Ru(0001) slab with an ordered (2×2) overlayer of O adatoms in threefold hcp positions (¼ monolayer), In atom (bonded to 3 C, and to 3 Ru of the surface) of intact adsorbed InMe3, surface coverage 0.99 nm⁻²
functional: r²SCAN+rVV10
remark: at best metastable, as a reacted form is lower
bond length d(In-C): 2.22 Å
distance from In to the nearest surface Ru atom: 3.02 Å
largest In(adsorbate)–Ru(surface) bond distance: 3.03 Å
perpendicular height above the outermost heavy atom of the adsorbate-free substrate: 1.5 Å

pristine GaN(10-10), In atom (in CH3In; bonded to C, and to N and Ga of the surface) of reacted InMe3 (split into CH3In (on Ga and N), CH3 (on N) and CH3 (on Ga)), surface coverage 1.01 nm⁻²
functional: r²SCAN+rVV10
remark: other products may be lower
bond length d(In-C): 2.15 Å
In–N bond length to the surface: 2.26 Å
In–Ga bond length to the surface: 2.62 Å
perpendicular height above the outermost heavy atom of the adsorbate-free substrate: 1.9 Å